Task: estimate the PBE result for CoAuAs2S2 [P21] (+3% biaxial strain in the (010) plane).
Answer: atomic volume 17.9 Å^3/atom

Q: What does PBE give for AsBiCa4 [#107]?
A: The lowest q = 0 optical phonon frequency ν_opt (minus sign if imaginary) is 65.82 1/cm.

Q: What does PBEsol give for N2TiZr [#187]?
A: The atomic volume is 10.8 Å^3/atom.

Q: What does r2SCAN+D3(BJ) give for Si2Sn [#8]?
A: The atomic volume is 24.3 Å^3/atom.

Task: estimate the LDA result for Cd2SeTe2Zn [#44] ((100) plane strained biaxially by +3%, remaining dimensions unchanged).
Answer: total energy per atom referenced to zero strain 18.38 meV per atom and direction-averaged in-plane stress σip (positive for tension) 3.129 GPa

Task: estimate the PBEsol result for GaInPSb [#156] (pressurized to 1.5 GPa).
Answer: a 4.186 angstrom, lattice parameter c 6.900 angstrom, mass per unit volume 5.348 g/cm³, mean nearest-neighbour (NN) spacing 2.462 angstrom, d_min(In–first shell) 2.551 angstrom and maximum first-shell In–neighbour separation r_max 2.792 angstrom

Q: What does PBEsol give for NaLaIrO4 [I4mm]?
A: The average DOS within approximately ±0.2 eV of the Fermi level is 0.515 states/eV per atom.

Task: estimate the r2SCAN+D3(BJ) result for Al2LaO6Y [#155] ([11-20] axis strained by +3.6%, remaining dimensions unchanged).
Answer: stress along the uniaxial loading direction (positive for tension) 12.42 GPa

Task: estimate the PBEsol result for HfO6Pb2Ti [#123] (Pmmm initial structure).
Answer: structural energy difference relative to the P4/mmm form 0.00 meV per atom

Q: What does rVV10 give for HfSSe [P2/m] (+2.25% biaxial strain in the (100) plane)?
A: The calculated minimum vertical band gap is 0.731 eV.

Q: What does PBE give for Bi2MgTiZr2 [#71] (ε_biax = -1% in the (001) plane)?
A: The average DOS within approximately ±0.2 eV of the Fermi level is 0.654 states/eV per atom, the total energy per atom referenced to zero strain is 2.158 meV per atom and the direction-averaged in-plane stress σip (positive for tension) is -1.452 GPa.

Q: What does PBE give for a nanosheet of S4SnZr (uniaxial ΔL/L0 = +1% along the in-plane direction orthogonal to a shortest lattice vector)?
A: The calculated minimum vertical band gap is 0.835 eV.